Computed values

When a sheet of SnPbSe2 is calculated with HSE06@PBE, the theoretical band gap is 1.99 eV.
We ran PBE0@PBE on a sheet of B2NSb (+2.25% biaxial strain in its plane) and found that its theoretical band gap is 1.65 eV.
When MnFePt3Ni3 [C2/m] is calculated with TASK, the theoretical band gap is 0.00 eV.
We ran SCAN0 on orthorhombic Al2GaIn3As6 [No. 21] and found that its theoretical band gap is 1.87 eV.
When tetragonal CdRb2GeTe4 [No. 121] is calculated with PBEsol, the theoretical band gap is 0.50 eV.
When trigonal Sn2MoS6 [No. 162] is calculated with HLE17, the theoretical band gap is 0.00 eV.
We ran MS2 on trigonal Zr3S4Te2 [No. 156] and found that its theoretical band gap is 0.00 eV.
When YSO [P1] (Cm order with 64% unlike pairs) is calculated with HSE06, the theoretical band gap is 3.47 eV.